Simulation summary

Li₅MnO₃ (P2₁/m) was studied in DFT (PBE), where its E_form equals -1.62 eV atom⁻¹.